YNi2GeP in I4mm, tetragonal by r²SCAN => room-temperature resistivity 16.7 μΩ·cm
Ag2CdPbS4 in I-42m, tetragonal by r²SCAN => calculated band gap 0.00 eV
GaB4As2P2Sb in P1, triclinic by PBEsol => volume per atom 15.0 Å^3/atom
Zr2AuAg in I4/mmm, tetragonal, using the Zr2AuZn cell parameters by SCAN+rVV10 => density of states within about 0.2 eV of the Fermi energy 0.927 states/eV per atom, Fermi velocity averaged over the Fermi surface 5.356 10⁵ m/s
ZrAuGa in F-43m, cubic, +0.75% [001] uniaxial strain by PBEsol => volume per atom 20.1 Å^3/atom
Al2SeSTe in Cc, monoclinic by HSE06 => calculated smallest valence-to-conduction band gap at the same k-point 3.566 eV
CaCu4Bi2 in R-3m by MACE-MPA-0 (machine-learned potential) => lowest zone-centre optic mode frequency (negative when imaginary) 33.26 cm⁻¹
AlB2N3 in P3m1, trigonal, -0.5% [11-20] uniaxial strain by M06-2X => calculated band gap 7.24 eV
Li2MgSiSe3S in P1, triclinic by r²SCAN => theoretical density 3.043 g/cm^3, mean NN distance 2.315 angstrom, lattice constant a 5.813 angstrom, cell parameter along the b axis 5.852 angstrom, c 6.734 angstrom, mean distance between the silicon site and the 4 closest atoms 2.244 angstrom
CaHgCl2 in R-3m, rhombohedral by LDA (remark: doubtful: it relaxed to a cell whose proportions differ from the given one's by over 8%) => electron effective mass 0.45 m_e
Ge5SSe3Te in R3m, rhombohedral, pressurized to 3 GPa by r²SCAN => lattice constant a 3.910 angstrom, c 50.19 angstrom, theoretical density 5.695 g/cm^3, mean NN distance 2.638 angstrom, minimum first-shell distance around Se 2.626 angstrom, longest Se–X distance (X = first-shell neighbor) 3.002 angstrom
Nb2WCN2 in Pm, monoclinic by PBEsol => volume per atom 10.6 Å^3/atom
CrB-type NbB, under biaxial strain of +3% in the (010) plane by PBEsol+DMFT => maximum dynamically screened moment of a d shell in the paramagnetic state 0.057 Bohr magnetons, largest instantaneous d-shell magnetic moment 1.685 Bohr magnetons, quasiparticle mass enhancement 1/Z 1.072
NaScAg2Cl6 in R3 by PBEsol => θD from the mean sound velocity 178.9 K
Mn3Ir in Pm-3m, cubic by PBEsol => volume per atom 11.4 Å^3/atom
Sc2B2AlN5 in R3m, rhombohedral by EV93 => direction-averaged hole mass mh (harmonic mean) 0.501 m_e
ScHf3N4 in Cmmm, orthorhombic, using the ScTi3N4 cell parameters by HSE06 => density of states within about 0.2 eV of the Fermi energy 0.171 states/eV per atom
Ag2CS3 in P21/m, monoclinic by PBEsol => θD from the mean sound velocity 193.4 K
Hg4Si3GeTe4 in P3m1 by rVV10 => isotropic aggregate VS 1.097 km/s, θD from the mean sound velocity 118.4 K
ReFe2In in Fm-3m, cubic by LDA => net magnetic moment μ 0.47 Bohr magnetons per atom
PbGe8Si3 in P3m1, trigonal, pressurized to 2 GPa by PET-OMAD-S (machine-learned potential) (remark: without LO-TO splitting) => highest phonon wavenumber at q = 0 (without LO–TO splitting) 390 cm⁻¹
VF5 in P4/n, tetragonal, pressurized to 6 GPa by SevenNet-l3i5+D3(BJ) (machine-learned potential) => lowest zone-centre optic mode frequency (negative when imaginary) 124.0 cm⁻¹
BaNbO3 in Cmmm, orthorhombic, using the SrNbO3 cell parameters by HISS => density of states within about 0.4 eV of the Fermi energy 0.202 states/eV per atom
Ag2ZnCl4 in I-42m, tetragonal by HSE06 => ΔHf -0.91 eV/atom
GaBP2 in R3m, rhombohedral by HSE06+D3(BJ) => calculated band gap 1.13 eV
Ba2AuIn3 in Cm, monoclinic, under biaxial strain of -1.5% in the (001) plane by CHGNet 0.3.0 (machine-learned potential) => volume per atom 32.0 Å^3/atom
Ta7In in Fm-3m by PET-MAD-S 1.6 (machine-learned potential) => volume per atom 18.6 Å^3/atom
Cu2Lu2STe3 in C2, on the lattice of Cu2In2STe3 by PBEsol (remark: without LO-TO splitting) => highest phonon wavenumber at q = 0 (without LO–TO splitting) 324 cm⁻¹
Zn7Se4S2Te in Cm by r2SCAN+D3(BJ)-ATM => calculated band gap 1.49 eV
Cd3HgZn2Te6 in Cm by PBEsol => ΔHf -0.34 eV/atom
BiSb3S4Te2 in Cm, +2% uniaxial strain along [010] by PBEsol+D3(BJ) => calculated smallest valence-to-conduction band gap at the same k-point 0.644 eV
W2N in P63/mmc by BEEF-vdW => volume per atom 12.4 Å^3/atom